Simulation summary

| formula | symmetry | case | method | remark | electron effective mass [m_e] |
|---|---|---|---|---|---|
| barium zirconium lead oxide (Ba2ZrPbO6) | P4/mmm | - | PBEsol | - | 0.29 |
| lithium silver gold bromide (Li3AgAuBr5) | Imm2 | - | PBE+D3(BJ) | - | 0.40 |
| B4N3P | Cm | -0.75% biaxial strain in the (001) plane | r²SCAN | - | 0.43 |
| Sn3SSe5 | P3m1 | - | LDA | - | 0.26 |
| Zr2N2O | I4/mmm | - | revTPSS | doubtful | 0.33 |
| barium lead zirconium oxide (BaPbZr2O6) | I-42m | - | PBEsol | doubtful | 0.48 |
| cubic perovskite PbSnO3 | - | - | PBEsol | - | 0.24 |
| BaSrZrTiO6 | F-43m | - | r²SCAN | - | 0.63 |